First-principles data

Crystal	Symmetry	System	expt.	Method	Remark	Result
CaZrO3	R3c	-	CaZrO3 (Pnma): formation enthalpy -1766.9 kJ/mol (298 K)	r2SCAN meta-GGA	-	formation energy -3.58 eV/atom
HfGeTe4	Cmc21	-	-	QSGW	-	least direct gap by QSGW 1.12 eV
BaSbSe2F	P-1	-	-	r²SCAN+rVV10	-	formation energy -1.94 eV/atom
Lu24Cu7FeO48	P-1	-	-	r2SCAN meta-GGA	-	bulk modulus 168 GPa
YMoN2	P63/mmc	-	-	r2SCAN meta-GGA	-	bulk modulus 238 GPa
Y2Zr2N3	C2/m	(31-1) surface	-	RPA, on RPBE's structures	-	adsorption energy of CO in the RPA -2.60 eV
Ag8MnGa7O16	C2/m	-	-	r2SCAN meta-GGA	-	formation energy -1.42 eV/atom
Mn4OF6	P42/nmc	-	-	r²SCAN+U	-	largest atomic moment 4.18 μB; magnetisation 0.00 T; lead of parallel spins over the best other order -25 meV per magnetic atom
VSCl	Pmmn	(001) surface	-	r²SCAN+rVV10	-	surface energy 0.14 J/m2
ordered AgIn0.5Ga0.5Se2	I-4	(110) surface	-	r2SCAN meta-GGA	perhaps lowered by a distortion	surface energy 0.58 J/m2
InTa2Se4	Imm2	-	-	r²SCAN+rVV10	-	density 7.72 g/cm³; cohesive energy 5.13 eV/atom; states at Fermi level 0.37 per eV per atom
Hf2NbIn	Cmcm	-	-	r2SCAN meta-GGA	-	bulk modulus 122 GPa
Ni2FeSbO6	R3	-	-	r²SCAN+U	-	formation energy -1.50 eV/atom
AgHg2InSe4	Cm	-	-	r2SCAN meta-GGA	-	density 6.78 g/cm³; energy above competing phases 21 meV/atom; cohesive energy 2.42 eV/atom; states at Fermi level 0.01 per eV per atom
Cd2SiTe4	I-4	-	-	HSE06 hybrid DFT	-	calculated band gap 1.84 eV
AlSbSe3	Cmc21	(010) surface	-	r²SCAN+rVV10	-	ionization potential 5.58 eV
La3Zn4Si4	Immm	-	-	r²SCAN+rVV10	-	volume 20.3 Å³/atom
Al2Se2S	Imm2	-	-	r²SCAN+rVV10	-	volume 23.8 Å³/atom
CdInSbTe	Pmm2	-	-	G0W0 from r²SCAN	-	calculated band gap by G0W0 0.61 eV
Hg3BeSe4	I-42m	-	-	r²SCAN+rVV10	-	density 7.59 g/cm³; energy above competing phases 38 meV/atom; cohesive energy 2.50 eV/atom
Sc5O	C2/c	-	-	r2SCAN meta-GGA	-	formation energy -0.98 eV/atom
Ni3B	Pnma	interstitial Zn	-	r2SCAN meta-GGA	-	change of the cell's net moment with one Zn atom added 0.00 μB
Zn2HfO4	C2/m	neutral vacant Zn site, Zn-rich	-	r2SCAN meta-GGA	-	formation energy 6.04 eV
Mg2NbN3	C2/c	-	-	DD-RSH-CAM with spin-orbit coupling	-	calculated excess of the least direct gap over the band gap by DD-RSH-CAM 0.74 eV
YAl3N4	Cm	Co-on-Al substitution	-	r²SCAN, against HSE06's band edges	-	defect's donor level, below the conduction-band bottom 2.79 eV; defect's acceptor level, above the valence-band top 1.83 eV; defect's deepest level, from the nearer band edge 1.83 eV
VNiB	Pnma	-	-	DFT (PBEsol)	-	shear modulus 178 GPa; Young's modulus 441 GPa
LaGdO2	R-3m	(10-17) surface	-	r2SCAN meta-GGA	-	work function 2.58 eV
Nb5Co	Cmmm	(010) surface	-	r2SCAN meta-GGA	on the NbCo side of (010), O next to Co and Nb, H to Co	energy of H2O's fragments side by side in r2SCAN -2.66 eV
Fe3InSn2	P6/mmm	(30-31) surface	-	r2SCAN meta-GGA	-	work function 4.31 eV
Y3N2	C2/m	-	-	r²SCAN+rVV10	-	density 5.40 g/cm³; energy above competing phases 51 meV/atom; cohesive energy 6.10 eV/atom; states at Fermi level 0.41 per eV per atom
La2MgGeO6	P21/c	-	-	HSE06 hybrid DFT	-	magnetic moment 0.00 μB/atom
Ti5Al2Sn	Fmmm	(311) surface	-	r2SCAN meta-GGA	-	surface energy 1.83 J/m2